Formula  Symmetry  System  observed  Functional  Result
TiW  P21/m  -  -  r2SCAN  frequency of the lowest Γ-point optical mode (negative values denote imaginary frequencies) 134.9 cm⁻¹
Fe<sub>2</sub>CoPd  Pmmm, No. 47  -  -  PET-OMat-S (machine-learned potential)  frequency of the lowest Γ-point optical mode (negative values denote imaginary frequencies) 134.5 cm⁻¹
CoPd  P-6m2, No. 187  -  -  MACE-MPA-0 (machine-learned potential)  frequency of the lowest Γ-point optical mode (negative values denote imaginary frequencies) 125.1 cm⁻¹
L10 AuAg  P4/mmm, No. 123  +1% (100) biaxial strain  -  EAM (force field)  frequency of the lowest Γ-point optical mode (negative values denote imaginary frequencies) 93.54 cm⁻¹
cuprite Cu<sub>2</sub>O  -  +3% strain along the [111] axis, no transverse cell relaxation  -  PBEsol  frequency of the lowest Γ-point optical mode (negative values denote imaginary frequencies) 65.27 cm⁻¹
HfTa<sub>2</sub>W<sub>2</sub>Cr  C2/m, No. 12  -  -  PET-OMat-S (machine-learned potential)  frequency of the lowest Γ-point optical mode (negative values denote imaginary frequencies) 85.23 cm⁻¹
LaTiAl<sub>2</sub>O<sub>6</sub>  P-3m1, No. 164  -  -  SevenNet-0 (machine-learned potential)  frequency of the lowest Γ-point optical mode (negative values denote imaginary frequencies) 95.77 cm⁻¹
ordered Hf<sub>0.25</sub>Zr<sub>0.5</sub>Ti<sub>0.25</sub>Si<sub>2</sub>  Cm, No. 8  -  -  PET-MAD-S 1.6 (machine-learned potential)  frequency of the lowest Γ-point optical mode (negative values denote imaginary frequencies) 122.6 cm⁻¹
SiO<sub>2</sub>  Cc, No. 9  -  SiO2 (amorphous): electronic permittivity = 2.15 (high-frequency dielectric constant)  PBE  frequency of the lowest Γ-point optical mode (negative values denote imaginary frequencies) 44.36 cm⁻¹; average high-frequency dielectric constant 2.185
ScNbH2  Pmmm  -  -  PBEsol  frequency of the lowest Γ-point optical mode (negative values denote imaginary frequencies) 146.7 cm⁻¹
ordered Na<sub>0.75</sub>Li<sub>0.25</sub>Cl  P-43m, No. 215  -  -  PBEsol  frequency of the lowest Γ-point optical mode (negative values denote imaginary frequencies) 56.82 cm⁻¹; average high-frequency dielectric constant 2.218
ordered Cd<sub>0.5</sub>Hg<sub>0.5</sub>Se  P-4m2, No. 115  -  -  PBE  frequency of the lowest Γ-point optical mode (negative values denote imaginary frequencies) 29.16 cm⁻¹
TiSnS<sub>4</sub>  P-3m1, No. 164  -  -  PBE+D3(BJ)  frequency of the lowest Γ-point optical mode (negative values denote imaginary frequencies) 32.21 cm⁻¹
In<sub>2</sub>GeSiO<sub>7</sub>  Cm, No. 8  +1.5% (100) biaxial strain  -  MACE-MPA-0 (machine-learned potential)  frequency of the lowest Γ-point optical mode (negative values denote imaginary frequencies) 97.40 cm⁻¹
beta-GaSe  -  -2.25% (0001) biaxial strain  -  LDA  frequency of the lowest Γ-point optical mode (negative values denote imaginary frequencies) 11.81 cm⁻¹
Zn<sub>2</sub>WGeO<sub>6</sub>  R3, No. 146  -  -  SevenNet-l3i5 (machine-learned potential)  frequency of the lowest Γ-point optical mode (negative values denote imaginary frequencies) 51.90 cm⁻¹
MoCuAl<sub>10</sub>  R-3, No. 148  -  -  PET-OMat-S (machine-learned potential)  frequency of the lowest Γ-point optical mode (negative values denote imaginary frequencies) 54.43 cm⁻¹
Li<sub>2</sub>PbPSb  P4mm, No. 99  -  -  PET-MAD-S 1.6 (machine-learned potential)  frequency of the lowest Γ-point optical mode (negative values denote imaginary frequencies) 44.79 cm⁻¹
γ-MoC  -  +1% uniaxial strain parallel to [0001]  -  PBE  frequency of the lowest Γ-point optical mode (negative values denote imaginary frequencies) 495.6 cm⁻¹
ZrSiC<sub>2</sub>  R3m, No. 160  +1.5% (0001) biaxial strain  -  PET-OMat-S (machine-learned potential)  frequency of the lowest Γ-point optical mode (negative values denote imaginary frequencies) 142.4 cm⁻¹
YZnSn  Imma, No. 74  -  -  PET-OMat-S (machine-learned potential)  frequency of the lowest Γ-point optical mode (negative values denote imaginary frequencies) -40.46 cm⁻¹
PtS<sub>2</sub>  -  free-standing 2D crystal  -  PBE  frequency of the lowest Γ-point optical mode (negative values denote imaginary frequencies) 283.0 cm⁻¹
CdPbS<sub>2</sub>  P4/mmm, No. 123  at 2 GPa  -  PET-MAD-S 1.6 (machine-learned potential)  frequency of the lowest Γ-point optical mode (negative values denote imaginary frequencies) 38.81 cm⁻¹
MoSn<sub>3</sub>S<sub>8</sub>  R-3m, No. 166  -  -  MACE-MPA-0 (machine-learned potential)  frequency of the lowest Γ-point optical mode (negative values denote imaginary frequencies) -45.84 cm⁻¹